First-principles data

1. Ni(tmeda)Cl2 adsorbed on Ni/Si-terminated NiSi(111), tmeda: tetramethylethylenediamine: rev-vdW-DF2 minimum adsorbate–surface Ni–Si distance 2.51 Å, minimum adsorbate–surface Cl–Si distance 2.19 Å, longest intra-adsorbate Ni-N bond length 2.21 Å, longest intra-adsorbate C-N bond length 1.49 Å, intra-adsorbate C–C bond length 1.51 Å, longest intra-adsorbate Ni-Cl bond length 2.45 Å